Compound, Case, Functional, Effective coordination of Al atoms, Mean bond length of aluminum atoms [Å], Effective coordination of Sc atoms, Mean bond length of scandium atoms [Å], Effective coordination of Zr atoms, Mean bond length of zirconium atoms [Å]
"Al0.75Sc0.25N, layered hexagonal, buckling suppressed by constraint, Zr dopant on 6.25% and compensating V_cation on 2.08% of cation sites", "clamped to the wurtzite phase's (0001) plane at -3% biaxial strain, one quasi-random Al32Sc12Zr3N48 cell", r²SCAN+rVV10, 3.2, 1.795, 3.9, 2.007, 4.2, 2.019